Computed values

Fe3KO6 in Cmcm
functional: r2SCAN+U
crystallographic density D_x: 3.48 g/cm3
formation energy with respect to competing phases: 101 meV per atom

cesium iodide in Fm-3m
functional: r2SCAN+U
crystallographic density D_x: 3.65 g/cm3
lab value: CsI (Pm-3m): density = 4.51 g/cm³ (298 K, unactivated)

copper dichromate in P1
functional: r2SCAN+U
crystallographic density D_x: 3.47 g/cm3

Cu3Mn5O12 in Im-3
functional: r2SCAN+U
crystallographic density D_x: 5.91 g/cm3
formation energy with respect to competing phases: 47 meV per atom

BeCaSiO4 in P1
functional: r²SCAN
crystallographic density D_x: 3.04 g/cm3
formation energy with respect to competing phases: 13 meV per atom
cohesive energy of the solid: 6.32 eV atom⁻¹

TaNi2 in I4/mmm
functional: GGA-PBE
crystallographic density D_x: 12.45 g/cm3
formation energy with respect to competing phases: -3 meV per atom
cohesive energy of the solid: 6.23 eV atom⁻¹
N(E_F): 0.44 per eV per atom

Ge2SiO6 in P42/mnm
functional: r2SCAN+rVV10
crystallographic density D_x: 5.69 g/cm3
formation energy with respect to competing phases: 45 meV per atom
cohesive energy of the solid: 5.58 eV atom⁻¹

PtCo2SrO6 in C2/m, treated as non-magnetic
functional: r2SCAN+U
crystallographic density D_x: 6.47 g/cm3

Be2SbF7 in C2/m
functional: r²SCAN
crystallographic density D_x: 3.06 g/cm3
formation energy with respect to competing phases: 67 meV per atom
cohesive energy of the solid: 4.66 eV atom⁻¹

Pt4AlSi in I41/amd
functional: r²SCAN
crystallographic density D_x: 14.78 g/cm3
formation energy with respect to competing phases: -24 meV per atom
cohesive energy of the solid: 6.03 eV atom⁻¹
N(E_F): 0.15 per eV per atom

Rb4MnF6 in P4/mmm
functional: r2SCAN+U
crystallographic density D_x: 3.91 g/cm3
formation energy with respect to competing phases: 12 meV per atom

perovskite CrInO3
functional: r2SCAN+rVV10
crystallographic density D_x: 6.86 g/cm3
formation energy with respect to competing phases: 32 meV per atom
cohesive energy of the solid: 5.16 eV atom⁻¹